## alpha-Ta₂C, (11-20) plane strained biaxially by +0.8%
r2SCAN meta-GGA results
remark: doubtful
⟨v_F⟩: 4.438 10⁵ m/s

## tetragonal AuSn₂In (#119), same cell size and shape as AuAg₂In
DFT (PBEsol) results
remark: doubtful
⟨v_F⟩: 12.80 10⁵ m/s

## omega-phase Ti, -1.2% axial strain in the [1-100] direction
SG4 results
⟨v_F⟩: 2.321 10⁵ m/s
energy difference ΔE with respect to the unstrained lattice: 1.582 meV atom⁻¹
uniaxial stress (tension positive): -1.970 GPa

## PtCuAl2 (P-6m2)
SOGGA11 results
remark: doubtful
⟨v_F⟩: 6.867 10⁵ m/s

## cubic TaVMoRu (#216)
r2SCAN meta-GGA results
remark: doubtful
⟨v_F⟩: 3.339 10⁵ m/s

## B11 TiAg (#129)
r2SCAN meta-GGA results
remark: doubtful
⟨v_F⟩: 4.530 10⁵ m/s

## tetragonal ordered AuMg₀.₅Zn₀.₅ (#123)
PBEsol+SOC results
remark: doubtful
⟨v_F⟩: 12.20 10⁵ m/s

## tetragonal In₂SnPb (#119), -1% axial strain in the [010] direction
SOGGA results
remark: doubtful
⟨v_F⟩: 9.863 10⁵ m/s

## cubic Zr₃Te (#221), same cell size and shape as Ti₃Te
MS0 results
remark: doubtful
⟨v_F⟩: 4.399 10⁵ m/s

## monoclinic ordered Sn₀.₅Ge₀.₂₅Si₀.₂₅ (#8)
WC results
remark: doubtful
⟨v_F⟩: 8.434 10⁵ m/s

## AuInAg2 (P4mm), on the lattice of AuInSn2
DFT-LDA results
remark: doubtful
⟨v_F⟩: 7.646 10⁵ m/s

## hexagonal AlAgZn (#187)
AM05 results
remark: doubtful
⟨v_F⟩: 8.411 10⁵ m/s

## InMg (P4/mmm)
r2SCAN meta-GGA results
remark: doubtful
⟨v_F⟩: 12.99 10⁵ m/s

## tetragonal Nb₂CuSn (#123)
r2SCAN meta-GGA results
remark: doubtful
⟨v_F⟩: 5.161 10⁵ m/s

## AgGa2Ge (P4/mmm), on the lattice of MgGa2Ge
WC results
remark: doubtful
⟨v_F⟩: 11.33 10⁵ m/s

## alpha-NiS (#194)
DFT (PBEsol) results
remark: doubtful
⟨v_F⟩: 3.532 10⁵ m/s

## ZrInAl2 (P4/mmm)
r2SCAN meta-GGA results
remark: doubtful
⟨v_F⟩: 6.502 10⁵ m/s

## cubic Nb₂MnRu (#225)
HSE06 hybrid DFT results
⟨v_F⟩: 4.995 10⁵ m/s
G_VRH: 106.8 GPa
Hill Young's modulus E_H: 280.2 GPa
elastic constant C11: 415.4 GPa
elastic constant C12: 164.3 GPa
elastic constant C44: 95.85 GPa

## tetragonal Cd₂AgZn (#99), same cell size and shape as Au₂AgZn
AM05 results
remark: doubtful
⟨v_F⟩: 12.38 10⁵ m/s

## hexagonal Pt₃Al (#187)
HISS results
remark: doubtful
⟨v_F⟩: 9.553 10⁵ m/s

## monoclinic Ti₂ZrC (#12)
r2SCAN meta-GGA results
remark: doubtful
⟨v_F⟩: 2.321 10⁵ m/s

## rhombohedral BaCu (#166)
rSCAN results
remark: doubtful
⟨v_F⟩: 3.619 10⁵ m/s

## InAu2Sb (Pmmm)
PBEsol+SOC results
⟨v_F⟩: 9.567 10⁵ m/s

## In2SbS (P4/mmm)
MS2 results
remark: doubtful
⟨v_F⟩: 9.333 10⁵ m/s

## tetragonal V₂CuSi (#123), same cell size and shape as V₂CuAl
r2SCAN meta-GGA results
remark: doubtful
⟨v_F⟩: 3.928 10⁵ m/s

## orthorhombic NiAl₃ (#47)
r2SCAN meta-GGA results
remark: doubtful
⟨v_F⟩: 7.355 10⁵ m/s

## tetragonal Au₂Sn (#139)
vdW-DF3-opt2 results
remark: doubtful
⟨v_F⟩: 10.85 10⁵ m/s

## tetragonal Al₂Y (#139)
DFT (PBEsol) results
remark: doubtful
⟨v_F⟩: 5.032 10⁵ m/s

## cubic La₂Au (#225)
r2SCAN meta-GGA results
remark: doubtful
⟨v_F⟩: 3.062 10⁵ m/s

## Zr2NiIn (P4/mmm)
HSE06 hybrid DFT results
⟨v_F⟩: 3.383 10⁵ m/s
G_VRH: 23.85 GPa
Hill Young's modulus E_H: 67.01 GPa
elastic constant C11: 134.8 GPa
elastic constant C12: 119.2 GPa
elastic constant C13: 95.77 GPa

## NiAs-type ScTe (P63/mmc)
r2SCAN meta-GGA results
remark: doubtful
⟨v_F⟩: 2.974 10⁵ m/s

## cubic TiMo₂Ru (#216), under 9 GPa
DFT (PBEsol) results
⟨v_F⟩: 3.197 10⁵ m/s